Formula	Space group	Case	Theory	Theoretical VBM–CBM gap [eV]	observed
triclinic Al3As3GaIn2P3	P1, No. 1	-	LDA	0.8	-
tetragonal AsCa4K4P3	I4mm, No. 107	-	r²SCANh	2.5	-
UCoGe	Pnma	-	PBEsol	0.0	band gap 0 eV (a metal, no gap)
IrPtSi	F-43m	(110) surface, 9.9 Å film	PBEsol	0.0	-
ScVAsPO8	Cm	-	HSE06	3.4	-
monoclinic MnO5Se2	C2/c, No. 15	-	PBEsol+DMFT	3.7	-
orthorhombic GaAlSe3 (gallium aluminum selenide)	Cmc21, No. 36	-	rVV10	1.3	-
orthorhombic Sc7Rh2Se2 (scandium rhodium selenide)	Imm2, No. 44	-	HSE06	0.0	-